First-principles data

| Compound | Space group | Method | Mean atomic volume [A^3/atom] |
|---|---|---|---|
| tetragonal AgK5O2Te | P4/mmm, tetragonal | HSE06 hybrid DFT | 30.2 |